Computed values

trigonal In3Al3Sb2PAs3 (space group P31m, #157) / DFT-LDA (remark: doubtful: it includes the strain energy of another functional's geometry) / enthalpy of mixing ΔH_mix from the P3m1 end members InAlPAs and InAlSbAs: -10.08 meV/atom
(1 1 0) cubic V2WTi surface (space group Fm-3m, #225), film thickness 8.7 Å / DFT (PBE) / density of states within about 0.2 eV of the Fermi energy: 1.597 states/eV per atom
tetragonal ZrSnTe (space group P4/nmm, #129), hafnium substitutional on zirconium (Hf_Zr), substitution level 1/8 / DFT (PBE) / density of states within about 0.4 eV of the Fermi energy: 0.278 states/eV per atom
orthorhombic WRuIr2O8 (space group Pmmm, #47), neutral antisite ruthenium on the iridium sublattice (Ru_Ir) (site 1 of 2), 24-site supercell / DFT (PBE) / avg. 1NN radial relaxation around the defect (+ outward, − inward): 0.004 Å / maximum atomic displacement in the host lattice: 0.058 Å
In3GaAl2P2As4 (space group P1) / PET-MAD-S 1.6 (machine-learned potential) / volume: 24.6 Å³/atom
(1 0 0) monoclinic PbSbS2Br surface (space group C2/m, #12), film thickness 13.7 Å / r2SCAN meta-GGA / valence band maximum below the vacuum level: 5.55 eV
trigonal BaSr2Zr3O9 (space group P-3m1, #164) / MACE-MPA-0 (machine-learned potential) / formation energy per atom: -3.36 eV/atom
orthorhombic TaNbCN (space group Pmm2, #25) / r2SCAN meta-GGA / lattice constant a: 2.864 Å / cell parameter along the b axis: 2.995 Å / length of lattice vector c: 5.196 Å
(1 1 0) B2 WMo surface, film thickness 11.1 Å / DFT (PBEsol) / work function: 4.72 eV
(11-20) trigonal MgZnSSe surface (space group P3m1, #156), film thickness 8.1 Å / DFT (PBE) / electron affinity: 3.54 eV
(1 0 0) orthorhombic Nb2VN3 surface (space group Pmn21, #31), film thickness 7.3 Å / PET-MAD-S 1.6 (machine-learned potential) / surface energy: 3.24 J m⁻²
PdNi5 (space group C2/m) / PET-OMat-S (machine-learned potential) / formation energy per atom: 0.04 eV/atom